Within r2SCAN, Reuss's bound at 300 K, Be5Mg7Si6O24 in P1 is found to have a Reuss bulk modulus at 300 K by r2SCAN of 135.3 GPa.